DFT results

With r2SCAN, we obtain for PdHfO3 (space group R-3) (+3% uniaxial strain along [0001]) a density of states within about 0.2 eV of the Fermi level of 1.032 states/eV per atom, an energy relative to the unstrained cell of 4.375 meV/atom and a uniaxial stress, positive in tension of 3.878 GPa.
Calculations on SbVAs2F2 (space group P-6m2) (-3% biaxial strain in the (0001) plane) with PBE+D3(BJ) yield a density of states within about 0.2 eV of the Fermi level of 0.369 states/eV per atom, an energy relative to the unstrained cell of 21.51 meV/atom and a mean in-plane stress, positive in tension of -7.058 GPa.
Calculations on CoNiGeSi (space group No. 4) (under biaxial strain of +2% in the (001) plane, other dimensions fixed) with PBEsol yield a density of states within about 0.2 eV of the Fermi level of 0.477 states/eV per atom and a mean in-plane stress, positive in tension of 7.472 GPa.
With revPBE, we obtain for platinum(IV) sulfide (space group No. 58) a density of states within about 0.2 eV of the Fermi level of 0.473 states/eV per atom.
With PBE+D3(BJ), we obtain for CuSb2GaTe5 (space group P3m1) (+3.6% biaxial strain in the (0001) plane) a density of states within about 0.2 eV of the Fermi level of 0.337 states/eV per atom and a mean in-plane stress, positive in tension of 2.348 GPa.
Calculations on TiMo₂Al (space group No. 225) with r2SCAN yield a density of states within about 0.2 eV of the Fermi level of 1.394 states/eV per atom and a mean Fermi velocity of 3.203 10⁵ m/s.
With TPSS, we obtain for CaZnGeSb₂ (space group No. 187) a density of states within about 0.2 eV of the Fermi level of 0.314 states/eV per atom.
With PBE, we obtain for zirconium diantimonide (space group No. 70) (under biaxial strain of -2.25% in the (100) plane, other dimensions fixed) a density of states within about 0.2 eV of the Fermi level of 0.628 states/eV per atom and a mean in-plane stress, positive in tension of -5.351 GPa.
With LDA, we obtain for Sn₄SSeTe₂ (space group No. 6) (using the Pb₄SSeTe₂ cell parameters) a density of states within about 0.2 eV of the Fermi level of 0.105 states/eV per atom.
With PBEsol, we obtain for Pt₂NiCuAl₅ (space group No. 156) (+1.5% strain along the [0001] axis, no transverse cell relaxation) a density of states within about 0.2 eV of the Fermi level of 0.485 states/eV per atom and a uniaxial stress, positive in tension of 2.525 GPa.
With r2SCAN, we obtain for Ti₃V₂N₅ (space group No. 71) (-1.5% strain along the [100] axis, no transverse cell relaxation) a density of states within about 0.2 eV of the Fermi level of 0.620 states/eV per atom, an energy relative to the unstrained cell of 3.861 meV/atom and a uniaxial stress, positive in tension of -8.609 GPa.
With WC, we obtain for a 2D sheet of NbSn₃S₈ a density of states within about 0.2 eV of the Fermi level of 0.356 states/eV per atom.
Calculations on Ta₃WC₂N₂ (space group No. 8) with TPSS yield a density of states within about 0.2 eV of the Fermi level of 0.387 states/eV per atom.
With r2SCAN, we obtain for PtNiGeSi (space group Pm) (+2% biaxial strain in the (010) plane) a density of states within about 0.2 eV of the Fermi level of 0.364 states/eV per atom.
With PBE, we obtain for HfZrCN (space group R3m) (-1% biaxial strain in the (0001) plane) (remark: doubtful: the k-mesh, or the interpolation on it, may be too coarse) a density of states within about 0.2 eV of the Fermi level of 0.244 states/eV per atom and a mean Fermi velocity of 8.357 10⁵ m/s.
With WC, we obtain for magnesium silicon arsenide (space group No. 166) ((0001) plane strained biaxially by +1%) a density of states within about 0.2 eV of the Fermi level of 0.432 states/eV per atom and a mean Fermi velocity of 6.196 10⁵ m/s.
Calculations on Ni₃PdGe₄ (space group No. 6) with PBE yield a density of states within about 0.2 eV of the Fermi level of 0.318 states/eV per atom.
Calculations on CoRuGeSi (space group No. 99) with LDA yield a density of states within about 0.2 eV of the Fermi level of 0.698 states/eV per atom and a mean Fermi velocity of 2.439 10⁵ m/s.
Calculations on PtInPb (space group No. 74) with LDA yield a density of states within about 0.2 eV of the Fermi level of 0.268 states/eV per atom.
With r2SCAN+rVV10, we obtain for Pt2Te2SeS (space group P3m1) a density of states within about 0.2 eV of the Fermi level of 0.263 states/eV per atom.
Calculations on fluorite-type nickel disilicide with PBE yield a density of states within about 0.2 eV of the Fermi level of 0.303 states/eV per atom and a mean Fermi velocity of 6.962 10⁵ m/s.
With PBE, we obtain for Cu₃Sn (space group No. 59) (pressurized to 6 GPa) a density of states within about 0.2 eV of the Fermi level of 0.266 states/eV per atom.
Calculations on Sr₂RuSnO₆ (space group No. 12) (under biaxial strain of +2% in the (100) plane, other dimensions fixed) with LDA yield a density of states within about 0.2 eV of the Fermi level of 0.500 states/eV per atom, a spin polarisation near the Fermi level of -97.18 % and a largest spin moment on one atom of 1.327 μB.
With PBEsol, we obtain for FePdCo₂ (space group No. 139) ((001) plane strained biaxially by +2.4%) a density of states within about 0.2 eV of the Fermi level of 1.015 states/eV per atom, a mean Fermi velocity of 3.171 10⁵ m/s, a spin polarisation near the Fermi level of -71.23 %, a largest spin moment on one atom of 2.779 μB, an energy relative to the unstrained cell of 10.44 meV/atom and a mean in-plane stress, positive in tension of 5.384 GPa.
Calculations on PtPdNi₂Ge₄ (space group No. 6) with PBEsol yield a density of states within about 0.2 eV of the Fermi level of 0.312 states/eV per atom.
Calculations on TaN (space group Fm-3m) (on the lattice of ZrN) with PBE yield a density of states within about 0.2 eV of the Fermi level of 0.460 states/eV per atom, a mean Fermi velocity of 8.752 10⁵ m/s, a shear modulus (Hill average) of 59.85 GPa, a Young's modulus (Hill average) of 161.9 GPa, an elastic constant C11 of 351.6 GPa and an elastic constant C12 of 99.63 GPa. Experimentally, unstrained TaN (hexagonal) has a Young's modulus of 590 GPa.
With PBE, we obtain for Rb₂WCl₆ (space group No. 225) a density of states within about 0.2 eV of the Fermi level of 1.338 states/eV per atom, a shear modulus (Hill average) of 5.26 GPa, a Young's modulus (Hill average) of 13.58 GPa, an elastic constant C11 of 15.98 GPa, an elastic constant C12 of 8.19 GPa and an elastic constant C44 of 6.43 GPa.
With r2SCAN, we obtain for Ti₃PdSi₄ (space group No. 6) ((001) plane strained biaxially by -2%) a density of states within about 0.2 eV of the Fermi level of 0.580 states/eV per atom, an energy relative to the unstrained cell of 7.023 meV/atom and a mean in-plane stress, positive in tension of -4.098 GPa.
Calculations on rock-salt zirconium mononitride (space group No. 225) (+2% strain along the [110] axis, no transverse cell relaxation) with PBE yield a density of states within about 0.2 eV of the Fermi level of 0.333 states/eV per atom and a mean Fermi velocity of 10.06 10⁵ m/s.
Calculations on Fe₄CoNi (space group No. 6) ([100]–[010] shear strain: +6.75%) with rSCAN yield a density of states within about 0.2 eV of the Fermi level of 0.622 states/eV per atom, a spin polarisation near the Fermi level of -59.99 % and a largest spin moment on one atom of 2.782 μB.
With PBEsol+SOC, we obtain for Ge2SbGaTe5 (space group P3m1) a density of states within about 0.2 eV of the Fermi level of 0.317 states/eV per atom.
Calculations on VZrS₂Se₂ (space group No. 156) with r2SCAN yield a density of states within about 0.2 eV of the Fermi level of 0.308 states/eV per atom, a spin polarisation near the Fermi level of 75.04 % and a largest spin moment on one atom of 1.354 μB.